We ran DFT-PBEsol on BeCd2Zn5Se8 (space group R3m) and found that its bulk modulus is 62 GPa.